Crystal; Space group; Functional; Transverse speed of sound in a polycrystal [km/s]; Elastic Debye temperature [K]
monoclinic MgPb2SSe3Sn; Pm; PBEsol; 2.002; 226.0